Simulation summary

1. Co₂NaO₄ (Pmmn): DFT-r2SCAN theoretical density 4.60 g/cm³, decomposition energy (negative if stable) 22 meV/atom, E$_{coh}$ 4.56 eV atom⁻¹, total DOS at the Fermi energy 0.27 per eV per atom
2. Ta$_2$RuOs (I4/mmm): DFT-PBE theoretical density 16.82 g/cm³, E$_{coh}$ 8.15 eV atom⁻¹, total DOS at the Fermi energy 0.93 per eV per atom
3. RbMn$_4$AsSe$_3$ (Amm2): r²SCAN+rVV10 theoretical density 4.16 g/cm³, decomposition energy (negative if stable) 40 meV/atom, E$_{coh}$ 3.75 eV atom⁻¹
4. Mg$_4$CdS$_5$ (I4/m): r²SCAN+rVV10 theoretical density 3.40 g/cm³, decomposition energy (negative if stable) 23 meV/atom, E$_{coh}$ 3.89 eV atom⁻¹
5. Zr$_2$Pt (Fd$\bar{3}$m): DFT-r2SCAN theoretical density 10.04 g/cm³, decomposition energy (negative if stable) 36 meV/atom, E$_{coh}$ 6.48 eV atom⁻¹, total DOS at the Fermi energy 0.63 per eV per atom
6. Fe5(OH)3F7 (P1): r²SCAN+U theoretical density 4.03 g/cm³, decomposition energy (negative if stable) -3 meV/atom
7. K3FeO2 (P42/mnm): DFT-r2SCAN theoretical density 2.56 g/cm³, decomposition energy (negative if stable) 34 meV/atom, E$_{coh}$ 3.39 eV atom⁻¹
8. YFeCo4 (P6/mmm): DFT-r2SCAN theoretical density 7.52 g/cm³, decomposition energy (negative if stable) 48 meV/atom, E$_{coh}$ 4.73 eV atom⁻¹, total DOS at the Fermi energy 0.96 per eV per atom
9. LiRh$_2$B$_2$ (C2/c): DFT-r2SCAN theoretical density 5.65 g/cm³, E$_{coh}$ 5.26 eV atom⁻¹, total DOS at the Fermi energy 0.209 per eV per atom
10. KNaZnGe (Pmmn): r²SCAN+rVV10 theoretical density 3.12 g/cm³, decomposition energy (negative if stable) 32 meV/atom, E$_{coh}$ 2.11 eV atom⁻¹
11. HfCo5 (F-43m): DFT-r2SCAN theoretical density 10.49 g/cm³, decomposition energy (negative if stable) 45 meV/atom, E$_{coh}$ 5.12 eV atom⁻¹, total DOS at the Fermi energy 0.97 per eV per atom
12. Li3V2O5 (P-1): r²SCAN+U theoretical density 3.86 g/cm³, decomposition energy (negative if stable) 25 meV/atom